Calculated properties

crystal & symmetry & method & lowest Γ-point phonon frequency excluding acoustic modes (imaginary reported as negative) [cm^-1] \\
\hline
AlAs$_{2}$Ga$_{2}$InN$_{2}$ & Pm & GGA-PBEsol & 70.57 \\